Calculated properties

A pair made of a vacancy on the nitrogen sublattice and manganese on the gallium site (VN–MnGa) in GaN (charge +1, spin 2, about Cs symmetry, nucleus: Ga with 4 N at 1.93 to 1.95 Å, 3.23 Å from the atom with the most spin, mean of 2 alike) was studied in r2SCAN on HSE06 geometries, where its ⁶⁹Ga quadrupole coupling constant equals -3.98 MHz and its local spin population from Voronoi analysis equals 0.015 electrons.
A pair made of magnesium on the gallium site and indium on the gallium site (MgGa–InGa) in β-Ga<sub>2</sub>O<sub>3</sub> (charge +1, spin 1, on the Ga site with 6 O at a mean 2.00 Å and the Ga site with 6 O at a mean 2.00 Å, about C1 symmetry, nucleus: Ga with 4 O at 1.81 to 1.92 Å, 1.92 Å from the atom with the most spin) was studied in r2SCAN on HSE06 geometries, where its ⁶⁹Ga quadrupole coupling constant equals 28.7 MHz and its local spin population from Voronoi analysis equals -0.006 electrons.